Q: What does DFT-LDA give for wurtzite AlN doped with Hf (18.8% of cation sites), charge-compensated by cation vacancies (6.25% of cation sites) (cell relaxed to zero stress, single Al36Hf9N48 SQS, all units switched together via the layered hexagonal phase) (remark: the same calculation in r2SCAN+rVV10 missed its lab check; real films switch at far lower fields)?
A: The forward-switching intrinsic E_c, from the steepest gradient of the energy–polarization path is 9.9 MV/cm and the intrinsic coercive field from max. dE/dP along the path, backward switching is 11.3 MV/cm.

Q: What does transition-state theory with Eckart tunneling on PBE0-D3(BJ)//ωB97X-D3(BJ) (ωB97X-V for some structures) give for the gas-phase reaction MoO2Br2 + SiH(NH2)3 → MoH(O)2Br + SiBr(NH2)3 (second reactant: a molecular model of a hydride on nitride; surface modeled: silicon nitride) (remark: not checked against measurements; another of the model's groups binds in the highest saddle, which may lie too low)?
A: The decadic logarithm of the reaction rate constant in cm³ per molecule per second at 100 °C in the high-pressure limit is -18.9, the decadic logarithm of the reaction rate constant in cm³ per molecule per second at 200 °C in the high-pressure limit is -18.4, the decadic logarithm of the reaction rate constant in cm³ per molecule per second at 300 °C in the high-pressure limit is -18.0 and the decadic logarithm of the reaction rate constant in cm³ per molecule per second at 400 °C in the high-pressure limit is -17.7.

Q: What does DFT (PBEsol) give for MgO in the rock-salt structure with Be occupying 2 of the 16 Mg sites in the cell (one quasi-random cell, (111) film at 0% biaxial strain, space group Cm) (remark: not checked against measurements)?
A: The min. optical phonon freq. at Γ (32 atoms/cell, no NAC) is 197 1/cm and the highest optical phonon frequency at q = 0 (32-atom cell, no non-analytical correction) is 843 1/cm.

Q: What does transition-state theory on optB88-vdW//r²SCAN+rVV10 give for bis(acetylacetonato)dioxomolybdenum adsorbed on a full inhibitor layer of acetic acid (bound by AcOH + NH2* → C2H3O2* + NH3; 4.3 per nm²), less one molecule per cell, on non-crystalline Si3N4 with 4.3 surface NH2 and 4.3 surface NH per square nanometer (supercell area 1.16 nm², p_gas = 10 Pa) (remark: not checked against measurements; crowded by its periodic images; one patch of a glass that a learned potential made; the slab has a lower form; with estimated vibrations)?
A: The lg θ_eq for molecular adsorption at 250 °C, with no reactions considered is -2.7.